Computed values

CdZrN2 (cadmium zirconium nitride) (P3m1), in the unit cell of ZnZrN2 / BLYP / calculated bandgap energy: 1.94 eV
Zr2VTe4 (P-1) / r2SCAN / formation energy from the elements: -0.95 eV/atom
PbMnZnF6 (P312) / PBEsol+U / largest local magnetic moment (spin contribution): 4.664 μB
AuCuIn2 (P-6m2) / r2SCAN / V/N: 19.6 Å³/atom
Zr2Co3NiSi4 (zirconium cobalt nickel silicide) (C222) / PBEsol / speed of sound (longitudinal, polycrystalline): 7.134 km/s / polycrystalline transverse sound velocity: 4.012 km/s / Debye temperature from elastic constants: 562.3 K
CsBe4As2P (C2/m) / HSE06 / density ρ: 4.071 g/cm^3 / average nearest-neighbor distance: 2.374 angstrom / unit-cell parameter a: 6.523 angstrom / cell parameter along the b axis: 3.766 angstrom / c-axis lattice parameter: 11.82 angstrom / β angle of the conventional unit cell: 100.6 °
W-Mo-Ru-Cu compound WMoRuCu (Pmm2) / r2SCAN / density of electronic states g(E) within roughly 0.2 eV on either side of the Fermi level: 0.709 states/eV per atom / average band velocity magnitude at E_F: 4.169 10⁵ m/s
YCu2As2Te2O4 (I4/mmm) / r2SCAN+D3(BJ) / calculated bandgap energy: 0.00 eV